First-principles data

crystal & space group & method & result & expt. \\
\hline
AuTe5Y6 & C2/m & r²SCAN+rVV10 & real part of the dielectric constant at a wavelength of 633 nm 1.4; imaginary part of the dielectric function at 633 nm 7.4 & - \\
Cs2TlCd2F7 & I4/mmm & DFT (r2SCAN) & density-of-states mass of conduction electrons 0.60 mₑ; conduction-band effective DOS at 300 K 1.2e+19 per cm³; energy difference between the first and second conduction bands 0.55 eV; effective mass of holes 2.2 mₑ; hole DOS effective mass 10 mₑ; VB effective density of states at 300 K 8.5e+20 per cm³ & - \\
Co3Cr3Mn2O16 & Cm & r²SCAN+U & depth of the opposite-spin VBM below the overall VBM 0.62 eV; spin splitting between the conduction band edges 0.45 eV & - \\
As2Ca2O7 & P-1 & r²SCAN shifted to the HSE06 gap & RI (long-wavelength limit) 1.75; electronic contribution to the dielectric constant 3.06; n(589 nm) 1.77; double refraction at long wavelengths 0.030; Δn(589 nm) 0.033; Abbe number V_d 54 & - \\
Y5Ir2Sn & I4/mcm & DFT (r2SCAN) & V/N 25.6 Å3/atom & - \\
Ag2La2Zn15 & R-3m & DFT (r2SCAN) & imaginary part of the interband dielectric function at 0.5 eV 117; imaginary part of the interband dielectric function at 0.75 eV 62; imaginary part of the interband dielectric function at 1 eV 51; imaginary part of the interband dielectric function at 1.25 eV 39; imaginary part of the interband dielectric function at 1.5 eV 31; imaginary part of the interband dielectric function at 2 eV 26 & - \\
Al4ScV2 & I4/mmm & DFT (r2SCAN) & real part of the dielectric constant at a wavelength of 633 nm 8.1; imaginary part of the dielectric function at 633 nm 23 & - \\
RbCe2(PO4)3 & R-3c & DFT (r2SCAN) & average partial charge on rubidium by Bader partitioning 0.91 e; average partial charge on cerium by Bader partitioning 2.57 e; average partial charge on phosphorus by Bader partitioning 3.89 e; average partial charge on oxygen by Bader partitioning -1.48 e & - \\
Ba2Au4Zn3Ga & P-4m2 & DFT (r2SCAN) & V/N 22.7 Å3/atom & - \\
CuFe3Li3O8 & R-3m & hybrid DFT (HSE06) & size of the largest magnetic moment inside any iron atomic sphere 4.00 Bohr magnetons; size of the largest magnetic moment inside any copper atomic sphere 0.82 Bohr magnetons; size of the largest magnetic moment inside any oxygen atomic sphere 0.34 Bohr magnetons & - \\
Mn2CrV3(PO4)6 & P1 & r²SCAN+U & single-crystal elastic constant C24 -2.9 GPa; single-crystal elastic constant C25 -0.1 GPa; single-crystal elastic constant C26 -13.7 GPa; single-crystal elastic constant C34 -5.4 GPa; single-crystal elastic constant C35 -12.7 GPa; single-crystal elastic constant C36 -1.9 GPa & - \\
CaCuSbTe3 & P21/m & r²SCAN+rVV10 & energy above the hull (EAH) 82 meV atom⁻¹; atomisation energy per atom 3.41 eV per atom; density 5.81 g/cc; spin-orbit-corrected formation energy per atom -0.619 eV per atom & - \\
AgAsNa2S4 & I-4 & r²SCAN+rVV10 & in-plane (ab) electron effective mass 1.2 mₑ; effective mass of electrons along the crystallographic c axis 0.95 mₑ & - \\
Eu2ZnP2 & Cmc21 & DFT (r2SCAN) & average QTAIM atomic volume of Eu 20.9 Å3; average QTAIM atomic volume of Zn 15.1 Å3; average QTAIM atomic volume of P 30.3 Å3 & - \\
Al2O3 & C2/m & DFT (r2SCAN) & energy above the hull (EAH) 88 meV atom⁻¹; atomisation energy per atom 6.36 eV per atom; density 3.08 g/cc & density = 3.69 g/cm³ (θ); Al2O3 (phase not stated): cohesive energy = 3077 kJ/mol (atomization enthalpy at 298 K, from tabulated formation and atomization enthalpies, thermochemical cycle) \\
C14H13ClCuN2O6 & P-1 & r²SCAN+rVV10 & first-neighbor distance r(Cu–Cl) 2.22 Å & - \\